| compound | space group | case | theory | result |
|---|---|---|---|---|
| RhLi5O4 | C2/m | - | HSE12s | computed band gap Eg 2.29 eV |
| CdRhIrTi | F-43m | - | PBEsol | frequency of the lowest Γ-point optical mode (negative values denote imaginary frequencies) 162.9 cm⁻¹ |
| MgSnSe2 | Pmc2_1 | keeping the PbMgSe2 lattice | PBEsol | conduction-band effective mass 0.53 m0 |
| AsS2 | C2/m | uniaxial strain ε = +1% along [010] | HSE06+D3 | computed band gap Eg 1.48 eV |